Simulation summary

| Crystal | Space group | Case | Functional | Remark | Result |
|---|---|---|---|---|---|
| hydroxylated monoclinic HfO2(-111), with 2.3 terminal OH and 2.3 bridging OH per nm² | - | C atom (bonded to 2 H, C and Ga; one of 2 alike) of intact adsorbed GaEt3, coverage 0.76 per nm² | r2SCAN on r2SCAN+rVV10 geometries | - | Bader effective charge of carbon in the ground state -0.32 e; final-state Bader charge of C, including the core-hole charge -1.14 e; Bader electrons gained by the adsorbate upon core-hole creation (overestimates the charge transfer) 0.11; spread of initial-state C 1s binding-energy shifts over like sites (maximum minus minimum) 0.06 eV |
| conversion of surface-bound Me-amd and NH3 into surface-bound HMe-amd and NH2 on iridium (111) | - | HMe-amd: N,N'-dimethylacetamidine, Me-amd: N,N'-dimethylacetamidinate | harmonic transition-state theory on r2SCAN+rVV10//rev-vdW-DF2 | the same calculation in rev-vdW-DF2 missed its lab check on barriers | base-10 logarithm of the per-site forward rate constant in s⁻¹ at 200 °C and unit coverages 2.5; base-10 logarithm of the per-site forward rate constant in s⁻¹ at 300 °C and unit coverages 3.9; base-10 logarithm of the per-site forward rate constant in s⁻¹ at 400 °C and unit coverages 4.8; log₁₀(k_−1/s⁻¹), reverse step, per site with θ = 1 for each reacting adsorbate, T = 300 °C 10.1 |
| 2H-WS2 | P63/mmc | O on S's site | DD-RSH-CAM | - | O–W nearest-neighbour bond length for charge 0 2.06 Å; displacement of O from the lattice site in charge state 0 0.48 Å |
| a single O adatom on Cu(100) | - | - | DFT-PBEsol | the same calculation in r2SCAN+rVV10 missed its lab check on barriers | lowest hopping diffusion barrier 0.831 eV |
| wurtzite Al0.67Sc0.33N with 8.33% La on the cation sublattice | - | (0001) film at -2% biaxial strain, one quasi-random Al28Sc16La4N48 cell | HSE06 on r2SCAN+rVV10 geometries | this method missed its lab check | calculated bandgap (counting any defect levels) 3.87 eV |
| native copper oxide modeled as Cu2O(100) with 5.6 bridging OH nm⁻² | - | MoCl5 adsorbed on a full inhibitor layer of bis(dimethylamino)dimethylsilane (bound by SiMe2(NMe2)2 + H* → SiC4H12N* + C2H7N; 1.4 per nm²), less one molecule per cell,, 1.43 nm² cell, gas at 10 Pa | transition-state theory on HSE06-D3(BJ)//r2SCAN+rVV10 | not checked against measurements; its electronic state is in doubt; with estimated vibrations | lg θeq for molecular adsorption at 400 °C, with no reactions considered 0.0 |
| reaction W(CO)4(OH2)(g) → W(CO)4(g) + H2O(g) | - | - | ωB97M-V//ωB97X-D3(BJ) | not checked against measurements | bond strength (BDE, 0 K) 1.15 eV |
| amorphous hydrogenated silicon carbide (a-SiC:H) containing 42 at.% hydrogen (Si40C44H60 model) | - | reaction Si-CH3 + H2O → Si-OH + CH4 of one molecule with one Si-CH3 bond, at one 1.89 Å bond picked as typical, with the attacked Si bonded to 4 C, and the leaving C to 3 H and 1 Si at angles of 104°, 109° and 122° to the bond | transition-state theory on r2SCAN+rVV10 | not checked against measurements; the glass is a bond-switching model; no tunnelling or back reaction | common logarithm of the preexponential factor A in s⁻¹ (T = 900 °C, zero-point contribution included) 11.2 |